At the SCAN0 level, Al₂NP (space group R3m, no. 160) (-1.2% isotropic strain within the (0001) plane) shows a calculated band gap of 1.13 eV.